When NbPtAl2 (No. 123) (+0.75% uniaxial strain along [001]) is calculated with r²SCAN, the a is 2.909 Å, the c-axis lattice parameter is 7.342 Å, the ρ_calc is 9.139 g/cc, the nearest-neighbor distance averaged over all atoms is 2.702 Å, the shortest Nb nearest-neighbour distance is 2.877 Å and the d_max from Nb to its first coordination shell is 2.909 Å.
We ran r²SCAN on Al2AsSb (Pmn21) and found that its a is 4.180 Å, its unit-cell parameter b is 7.253 Å, its c-axis lattice parameter is 6.869 Å, its ρ_calc is 3.997 g/cc, its nearest-neighbor distance averaged over all atoms is 2.516 Å and its shortest Sb nearest-neighbour distance is 2.630 Å.
We ran r²SCAN on In2GaN3 (No. 164) (-1.5% uniaxial strain along [0001]) and found that its a is 3.206 Å, its c-axis lattice parameter is 7.738 Å, its ρ_calc is 8.232 g/cc, its nearest-neighbor distance averaged over all atoms is 2.234 Å, its shortest N nearest-neighbour distance is 2.178 Å and its d_max from N to its first coordination shell is 2.305 Å.
We ran r²SCAN on GaAlBiSb (No. 9) and found that its a is 8.848 Å, its unit-cell parameter b is 8.848 Å, its c-axis lattice parameter is 7.658 Å, its ρ_calc is 5.800 g/cc, its nearest-neighbor distance averaged over all atoms is 2.688 Å and its conventional unit cell angle β is 125.3 deg.
We ran HSE06+D3 on Bi4As2Se3 (P-3m1) (-2% uniaxial strain along [1-100]) and found that its a is 4.098 Å, its c-axis lattice parameter is 16.91 Å, its ρ_calc is 8.151 g/cc, its nearest-neighbor distance averaged over all atoms is 2.850 Å, its shortest Se nearest-neighbour distance is 2.807 Å and its d_max from Se to its first coordination shell is 3.073 Å.
When MoCl6 (No. 162) is calculated with HSE06+D3, the a is 6.214 Å, the c-axis lattice parameter is 5.695 Å, the ρ_calc is 2.691 g/cc, the nearest-neighbor distance averaged over all atoms is 2.277 Å, the shortest Mo nearest-neighbour distance is 2.277 Å and the d_max from Mo to its first coordination shell is 2.277 Å.
We ran r²SCAN on InGa5BAs7 (R3m) (-3% uniaxial strain along [0001]) and found that its a is 3.996 Å, its c-axis lattice parameter is 66.45 Å, its ρ_calc is 5.413 g/cc, its nearest-neighbor distance averaged over all atoms is 2.360 Å, its shortest Ga nearest-neighbour distance is 2.391 Å and its d_max from Ga to its first coordination shell is 2.436 Å.
When Ti3TaIn2 (No. 123) is calculated with r²SCAN, the a is 3.314 Å, the c-axis lattice parameter is 10.12 Å, the ρ_calc is 8.280 g/cc and the nearest-neighbor distance averaged over all atoms is 2.861 Å.
We ran r²SCAN on BiSbIn2O6 (Pmn21) and found that its a is 8.063 Å, its unit-cell parameter b is 6.117 Å, its c-axis lattice parameter is 5.519 Å, its ρ_calc is 8.008 g/cc, its nearest-neighbor distance averaged over all atoms is 2.109 Å and its shortest Bi nearest-neighbour distance is 2.147 Å.
When La4S2TeSeH4 (No. 12) (+0.8% biaxial strain in the (001) plane) is calculated with r²SCAN, the a is 17.75 Å, the unit-cell parameter b is 4.154 Å, the c-axis lattice parameter is 7.134 Å, the ρ_calc is 5.744 g/cc, the nearest-neighbor distance averaged over all atoms is 2.617 Å and the shortest La nearest-neighbour distance is 2.353 Å.
We ran HSE06+D3 on HHgCl3 (No. 2) (at 1.5 GPa) and found that its a is 3.898 Å, its unit-cell parameter b is 7.219 Å, its c-axis lattice parameter is 8.743 Å, its ρ_calc is 4.362 g/cc, its nearest-neighbor distance averaged over all atoms is 1.900 Å and its shortest Cl nearest-neighbour distance is 1.293 Å.
When Au3Cu (No. 194) is calculated with r²SCAN, the a is 5.618 Å, the c-axis lattice parameter is 4.725 Å, the ρ_calc is 16.82 g/cc and the nearest-neighbor distance averaged over all atoms is 2.777 Å.
We ran r²SCAN+D3(BJ) on SrAu2Te2 (P-3m1) and found that its a is 4.666 Å, its c-axis lattice parameter is 7.788 Å, its ρ_calc is 8.332 g/cc and its nearest-neighbor distance averaged over all atoms is 2.833 Å.
When HgPb2Cl4 (No. 12) is calculated with r²SCAN, the a is 16.38 Å, the unit-cell parameter b is 4.339 Å, the c-axis lattice parameter is 7.812 Å, the ρ_calc is 4.941 g/cc, the nearest-neighbor distance averaged over all atoms is 2.901 Å and the conventional unit cell angle β is 113.6 deg.
We ran HSE06 on CaRuO4 (No. 88) (+0.5% biaxial strain in the (001) plane) and found that its a is 5.231 Å, its c-axis lattice parameter is 11.53 Å, its ρ_calc is 4.318 g/cc, its nearest-neighbor distance averaged over all atoms is 1.880 Å, its shortest O nearest-neighbour distance is 1.760 Å and its d_max from O to its first coordination shell is 1.760 Å.
When MgSc2SnO6 (R3) is calculated with r²SCAN, the a is 5.294 Å, the c-axis lattice parameter is 14.20 Å, the ρ_calc is 4.753 g/cc, the nearest-neighbor distance averaged over all atoms is 2.048 Å, the shortest O nearest-neighbour distance is 2.037 Å and the d_max from O to its first coordination shell is 2.213 Å.
We ran HSE06 on Mg2ZnC3N6 (No. 12) (at 16 GPa) and found that its a is 5.318 Å, its unit-cell parameter b is 9.320 Å, its c-axis lattice parameter is 4.651 Å, its ρ_calc is 3.460 g/cc and its nearest-neighbor distance averaged over all atoms is 1.427 Å.
We ran HSE06 on TlCdRhI6 (No. 149) and found that its a is 7.398 Å, its c-axis lattice parameter is 7.656 Å, its ρ_calc is 5.404 g/cc and its nearest-neighbor distance averaged over all atoms is 2.809 Å.
When cobalt disilicide (No. 140) (at 3 GPa) is calculated with r²SCAN, the a is 5.409 Å, the c-axis lattice parameter is 4.778 Å, the ρ_calc is 5.470 g/cc, the nearest-neighbor distance averaged over all atoms is 2.361 Å, the shortest Si nearest-neighbour distance is 2.361 Å and the d_max from Si to its first coordination shell is 2.424 Å. When CoSi2 (Fm-3m) at ambient pressure is measured, the density is 4.96 g/cm³ (X-ray).
We ran r²SCAN on Ga2Al2N3P (No. 156) (+0.8% biaxial strain in the (0001) plane) and found that its a is 3.324 Å, its c-axis lattice parameter is 10.80 Å, its ρ_calc is 4.281 g/cc, its nearest-neighbor distance averaged over all atoms is 1.965 Å, its shortest Ga nearest-neighbour distance is 1.969 Å and its d_max from Ga to its first coordination shell is 2.201 Å.
When Sr3CaS4 (Cmmm) is calculated with r²SCAN, the a is 8.431 Å, the unit-cell parameter b is 11.92 Å, the c-axis lattice parameter is 4.215 Å, the ρ_calc is 3.381 g/cc, the nearest-neighbor distance averaged over all atoms is 2.954 Å and the mean Sr–neighbor distance (6 nearest neighbors) is 2.998 Å.
We ran r²SCAN on yttrium orthoaluminate perovskite (+2.4% uniaxial strain along [100]) and found that its a is 5.454 Å, its unit-cell parameter b is 7.327 Å, its c-axis lattice parameter is 5.153 Å, its ρ_calc is 5.287 g/cc, its nearest-neighbor distance averaged over all atoms is 1.974 Å and its shortest Y nearest-neighbour distance is 2.258 Å. As measured, YAlO3 (perovskite, Pnma) has a = 3.68 Å (cubic or pseudocubic cell, on the paper's own axes). As measured, unstrained YAlO3 (orthorhombic perovskite, Pnma) has a density of 5.35 g/cm³.
When Cd2Mg2STe3 (P3m1) is calculated with HSE06, the a is 4.473 Å, the c-axis lattice parameter is 14.64 Å, the ρ_calc is 4.506 g/cc and the nearest-neighbor distance averaged over all atoms is 2.704 Å.
We ran r²SCAN on Cs2AgCl7 (I4/mmm) (+1.6% uniaxial strain along [001]) and found that its a is 7.687 Å, its c-axis lattice parameter is 10.71 Å, its ρ_calc is 3.263 g/cc, its nearest-neighbor distance averaged over all atoms is 2.619 Å, its shortest Cl nearest-neighbour distance is 2.298 Å and its d_max from Cl to its first coordination shell is 2.324 Å.